Cd6SeTe5 [P2/m] / PBEsol (remark: doubtful) / D(E) averaged from about 0.4 eV below to about 0.4 eV above EF 0.317 states/eV per atom
ordered Ba1.5Sr1.5GeS [P-4m2], at the lattice parameters of Ba3Sr3Pb2S2 / PBE0 / calculated direct band gap 0.640 eV
B1 InN, at the lattice parameters of ScN / LAK / calculated VBM–CBM gap 1.41 eV; vs expt.: unstrained InN (wurtzite, P63mc): band gap = 0.7 eV (298 K, approximate)
TiSi2C3 [P3m1] / PBEsol / elastic tensor component C33 397.3 GPa / elastic tensor component C44 40.25 GPa